First-principles data

hexagonal LuCo3B2 (P6/mmm, no. 191), Y_Lu, 1 in every 6 substituted; DFT (PBEsol); density of states within about 0.4 eV of the Fermi level 0.630 states/eV per atom
Pt2Si (I4/mmm), Ag substituting for Pt, 1 in 16; AM05; density of states within about 0.4 eV of the Fermi level 0.282 states/eV per atom
monoclinic Co4PdNi3 (C2/m, no. 12), Ni_Co[0] (next to 9 Co and 3 Ni), 32-atom simulation cell; r2SCAN meta-GGA; density of states within about 0.4 eV of the Fermi level 0.947 states/eV per atom; spin polarisation near the Fermi level -71.30 %; net spin moment of the cell 38.92 μB; largest spin moment on one atom 2.044 μB
trigonal Ga3N2P (P3m1, no. 156); TM; density of states within about 0.4 eV of the Fermi level 0.062 states/eV per atom
tetragonal ZrTaIr6 (P4/mmm, no. 123), Zr_Ir[0] (site 1 of 2), 32-atom simulation cell; MS0; density of states within about 0.4 eV of the Fermi level 0.541 states/eV per atom
tetragonal V5Se4 (I4/m, no. 87), Si_V (12-fold site), 1 in every 15 substituted; r2SCAN+SOC; density of states within about 0.4 eV of the Fermi level 0.550 states/eV per atom
La7Bi3N2 (Cmmm); r2SCAN meta-GGA; density of states within about 0.4 eV of the Fermi level 0.779 states/eV per atom
TiMo3C2N2 (P3m1), neutral Mo vacancy (site 1 of 3), 32-atom cell; DFT (PBEsol); density of states within about 0.4 eV of the Fermi level 0.603 states/eV per atom; spin polarisation near the Fermi level -0.25 %; largest spin moment on one atom 0.024 μB
GdZn2Al2 (Fmmm); r2SCAN meta-GGA; density of states within about 0.4 eV of the Fermi level 0.258 states/eV per atom; spin polarisation near the Fermi level -12.07 %; largest spin moment on one atom 7.185 μB
rutile IrO2, P_Ir, 1 in every 8 substituted; BEEF-vdW; density of states within about 0.4 eV of the Fermi level 0.424 states/eV per atom
monoclinic Ni5Cu3In4 (P2/m, no. 10), Va_Cu[0] (next to 2 Cu, 4 In and 6 Ni), 24-atom simulation cell; r2SCAN+SOC; density of states within about 0.4 eV of the Fermi level 0.512 states/eV per atom
trigonal Zr3Ti3FeSe2 (P31m, no. 157); DFT (PBEsol); density of states within about 0.4 eV of the Fermi level 0.805 states/eV per atom